Calculated properties

DFT (PBEsol) run on Rh1 Sb1 Zn1 (#216), neutral Zn vacancy, relative to the pure elements, supercell of 24 atoms finished: defect formation energy = 1.04 eV
HSE06 hybrid DFT run on F1 Li1 O4 Si1 Sr2 (#11), Pt on the Li site, on 1 of 4 sublattice sites finished: theoretical max. energy gap near E_F = 2.785 eV, theoretical E_LUMO − E_HOMO = 2.785 eV, M_tot per cell = 1 Bohr magnetons, largest local magnetic moment (spin contribution) = 0.561 Bohr magnetons
DFT (PBEsol) run on Hg2Zn2SeTe3 (P1) finished: a-axis lattice constant = 4.370 Å, unit-cell edge length b = 7.566 Å, lattice constant c = 8.416 Å, ρ_calc = 6.932 g cm⁻³, nearest-neighbor distance averaged over all atoms = 2.600 Å, mean bond length at the Se site for 4-fold coordination = 2.625 Å
DFT (PBEsol) run on Mg4NiZn (Fmmm) finished: N(E) within ~0.4 eV of E_F = 0.412 states/eV per atom
r2SCAN+D3(BJ) run on Hf5 Se6 Te4 (#8), isolated sheet, number of layers: 1 finished: nearest-neighbor distance averaged over all atoms = 2.720 Å, thickness d from the bottommost to the topmost atom = 3.874 Å, a-axis lattice constant = 3.853 Å, unit-cell edge length b = 33.24 Å
DFT (PBEsol) run on Mo5 V4 (#12), (110)-oriented surface, film thickness 11.2 Å finished: theoretical band-gap energy = 0.00 eV
HSE06 hybrid DFT run on S5 Sc5 Se1 (#12), (100)-oriented surface, film thickness 5.5 Å finished: theoretical band-gap energy = 0.00 eV
mBEEF run on CaMnAsH (P4/nmm) (remark: doubtful: it includes the strain energy of another functional's geometry) finished: E_f = -0.63 eV per atom
DFT (PBEsol) run on As2 Au1 Ba2 Cu1 (#187), (11-20)-oriented surface, film thickness 11.0 Å finished: EA = 3.27 eV
HSE06+D3 run on In8 S1 Se7 (#160) finished: theoretical band-gap energy = 1.24 eV
r2SCAN+D3(BJ) run on Br1 I1 Nb1 Se2 (#2), isolated sheet, number of layers: 1 finished: electron effective mass m* = 0.85 m0
DFT (PBEsol) run on Ac1 As1 O1 Zn1 (#129) finished: E_f = -1.89 eV per atom
vdW-DF-cx run on Al2 Ni1 (#71), (100)-oriented surface, film thickness 6.2 Å (remark: doubtful: it includes the strain energy of another functional's geometry) finished: specific surface energy = 1.88 J/m²
rVV10 run on Pt3 S4 Se4 Sn1 (#164) finished: E_f = -0.37 eV per atom
HISS run on Mg2 Rh1 Si1 (#194), (10-10)-oriented surface, film thickness 10.8 Å finished: theoretical band-gap energy = 0.00 eV
DFT (PBEsol) run on N6 Nb5 Ta3 (#38) finished: N(E) within ~0.4 eV of E_F = 0.368 states/eV per atom, modulus of rigidity (Hill average) = 153.0 GPa, Hill-averaged Young's modulus = 394.6 GPa, maximum zone-centre phonon frequency ω_max of the modelled cell = 625.4 cm^-1, mixing energy relative to Nb4N3 and Ta4N3 in the I4/mmm structure = -2.731 meV per atom, Poisson's ratio (Hill) = 0.290
rev-vdW-DF2 run on Se4 Ti5 (#87), Li on the Ti site (12-fold site), 6.67% Li substitution finished: N(E) within ~0.4 eV of E_F = 0.756 states/eV per atom
DFT (PBEsol) run on Cd1 Se1 (#136), (001)-oriented surface, film thickness 8.6 Å finished: E_vac − E_VBM = 5.80 eV [expt.: Cd1 Se1 (wurtzite, P63mc): ionisation energy 6.5 eV]
PET-OMat-S (machine-learned potential) run on In1 Ni9 Sn2 (#123), neutral In vacancy, relative to the pure elements, supercell of 48 atoms finished: defect formation energy = 2.76 eV
PET-OMat-S (machine-learned potential) run on S4 Sn1 Ti1 (#74), (110)-oriented surface, film thickness 5.0 Å finished: specific surface energy = 0.25 J/m²
LDA (VWN) run on Ni1 Si2 Zr2 (#12), Sb on the Si site (4-fold site), on 1 of 12 sublattice sites finished: N(E) within ~0.4 eV of E_F = 0.562 states/eV per atom
HISS run on TiNiGe2 (P4/nmm), (100) surface, 11.0 Å film finished: work function Φ = 4.47 eV
SevenNet-l3i5 (machine-learned potential) run on S7 Ta1 Te1 W3 (#156), neutral S vacancy (site 7 of 7), relative to the pure elements, supercell of 36 atoms (remark: doubtful: it includes the strain energy of another functional's geometry) finished: defect formation energy = 2.29 eV
r2SCAN+D3(BJ) run on As1 P1, Si on the As site in a sheet, on 1 of 24 sublattice sites finished: work function Φ = 5.13 eV